DFT results

bare (0001) face of ruthenium, reaction Hf(NMe2)4 → C8H23HfN4* + H* (by C-H scission; Hf(NMe2)4 = tetrakis(dimethylamido)hafnium) at a full inhibitor layer of hexafluoroacetylacetone (enol) (bound by Hhfac → C5HO2F6* + ½ H2; 2.5 per nm²), 1.57 nm² cell | r²SCAN+rVV10 (remark: the inhibitors move aside, over an unknown barrier) | Bader partial charge on the reacting Ru atom in the transition-state structure: 0.04 e | Bader partial charge on the reacting C atom in the transition-state structure: 0.56 e | Bader partial charge on the reacting H atom in the transition-state structure: -0.15 e